## defect chalcopyrite ZnIn$_{2}$Se$_{4}$
DFT-PBEsol results
enthalpy of formation: -0.56 eV/atom

## YSc$_{2}$N$_{3}$ (space group No. 164)
PET-OMAD-S+D3(BJ) (machine-learned potential) results
enthalpy of formation: -2.12 eV/atom

## In5GaN6 (space group Cm)
DFT-PBE results
enthalpy of formation: 0.05 eV/atom

## AuLi2AsO4 (space group P-42m)
DFT-PBE results
remark: doubtful: it includes the strain energy of another functional's geometry
enthalpy of formation: -1.22 eV/atom

## ZrCr$_{4}$N$_{5}$ (space group No. 166)
AM05 results
remark: doubtful: it includes the strain energy of another functional's geometry
enthalpy of formation: -0.83 eV/atom

## Cs2FeP2O7 (space group Cc)
PBE+U results
enthalpy of formation: -2.56 eV/atom

## Cs2SnBrClI4 (space group I4mm)
DFT-PBEsol results
enthalpy of formation: -1.24 eV/atom

## Hf$_{2}$ZrSnO$_{8}$ (space group No. 25)
DFT-PBE results
remark: doubtful: it includes the strain energy of another functional's geometry
enthalpy of formation: -2.95 eV/atom

## CsCl-type CoSi
DFT-PBEsol results
enthalpy of formation: -0.50 eV/atom
experimental value: CoSi (FeSi type, P213): formation enthalpy -24 kcal/mol

## Sn$_{2}$BiTaO$_{6}$ (space group No. 25)
vdW-DF-C09 results
remark: doubtful: it includes the strain energy of another functional's geometry
enthalpy of formation: -1.81 eV/atom

## NbMoCr$_{2}$Al$_{2}$C$_{2}$ (space group No. 156)
DFT (LDA) results
enthalpy of formation: -0.28 eV/atom

## BaNi2AsSb (space group I4mm)
DFT-PBE results
remark: doubtful: it includes the strain energy of another functional's geometry
enthalpy of formation: -0.56 eV/atom

## Pb$_{3}$HfZrRuO$_{9}$ (space group No. 156)
DFT-PBEsol results
enthalpy of formation: -2.09 eV/atom

## BaNi5As3 (space group Cmcm)
DFT-PBE results
enthalpy of formation: -0.51 eV/atom

## Zr$_{2}$Mo$_{2}$Se$_{3}$Te$_{5}$ (space group No. 156)
DFT-PBE results
remark: doubtful: it includes the strain energy of another functional's geometry
enthalpy of formation: -0.62 eV/atom

## ZnIn$_{2}$GeO$_{6}$ (space group No. 187)
DFT-PBE results
enthalpy of formation: -1.40 eV/atom

## LuTiGe (space group P4/nmm)
MACE-MPA-0 (machine-learned potential) results
enthalpy of formation: -0.72 eV/atom

## PdPtSbAs (space group No. 156)
PET-MAD-S 1.6 (machine-learned potential) results
enthalpy of formation: -0.36 eV/atom

## ScAsO4 (space group I-4)
MACE-MPA-0 (machine-learned potential) results
enthalpy of formation: -2.35 eV/atom

## PbGeO2 (space group Cm)
rev-vdW-DF2 results
enthalpy of formation: -1.18 eV/atom

## Lu9V10Ge10 (space group Immm)
DFT-PBE results
enthalpy of formation: -0.47 eV/atom

## Ge2InSbS5 (space group R3m)
r²SCAN+rVV10 results
enthalpy of formation: -0.39 eV/atom

## SmRe$_{2}$Fe$_{10}$ (space group No. 71)
DFT-PBE results
enthalpy of formation: -0.01 eV/atom

## Hf3MoN2 (space group Amm2)
DFT-PBE results
remark: doubtful: it includes the strain energy of another functional's geometry
enthalpy of formation: -0.96 eV/atom